Calculated properties

Tb2Ni2Al intermetallic (space group Immm), (013) surface plane, NSP calculation / r2SCAN / workfunction 3.39 eV
scandium boride (ScB4) (space group P4/mbm), (111) surface plane / LDA / workfunction 4.05 eV